Calculated properties

Crystal  System  Functional  Remark  Result
pristine surface of amorphous Al2O3  Cl atom (bonded to B) of intact adsorbed BCl3, adsorption density 0.90 nm⁻²  PBEsol ΔSCF on r²SCAN+rVV10 geometries  its lab check passed, but had no case like this; one small patch, and a learned potential made the glass; at best metastable, as a reacted form is lower; a bond of the surface opens  Cl 2p3/2 core ionization energy (relative to the vacuum level of the surface with no adsorbate, calibrated using one experimental peak) 205.16 eV
clean silicon (111) surface with its 2×2 adatom–rest-atom reconstruction  Cl atom (bonded to Si of the surface) of reacted SiMe3Cl (split into C3H9Si (on Si) and Cl (on Si)), adsorption density 0.65 nm⁻²  PBEsol ΔSCF on r²SCAN+rVV10 geometries  its lab check passed, but had no case like this; the real surface's full reconstruction is left out; other products may be lower  Cl 2p3/2 core ionization energy (relative to the vacuum level of the surface with no adsorbate, calibrated using one experimental peak) 203.78 eV
bare CoSi2(111), ending in a Si-Co-Si trilayer  Cl atom (in Cl3Nb; bonded to Nb) of reacted NbCl5 (split into Cl3Nb (on Co and Si) and 2 × Cl (on Si)), coverage 0.91 per nm²  RPBE ΔSCF on r²SCAN+rVV10 geometries  its lab check passed, but had no case like this; other products may be lower  binding energy of the Cl 2p3/2 photoemission line (zero at the Fermi level, calibrated using one measured line) 197.72 eV
clean Ir(111)  Cl atom (bonded to 3 Ir of the surface) of the adsorbed product of the step TiCl4 → TiCl3* + Cl*, adsorption density 0.98 nm⁻²  r²SCAN ΔSCF on r²SCAN+rVV10 geometries  its lab check passed, but had no case like this; the product may have lower forms  binding energy of the Cl 2p3/2 photoemission line (zero at the Fermi level, calibrated using one measured line) 198.73 eV
clean Cu(111)  Cl atom (in Cl2MoO; bonded to Mo, and to Cu of the surface; one of 2 alike) of the adsorbed product of the step MoO2Cl2 → MoOCl2* + O*, adsorption density 1.14 nm⁻²  r²SCAN ΔSCF on r²SCAN+rVV10 geometries  its lab check passed, but had no case like this; not fully relaxed in its magnetic state; the product may have lower forms  binding energy of the Cl 2p3/2 photoemission line (zero at the Fermi level, calibrated using one measured line) 198.77 eV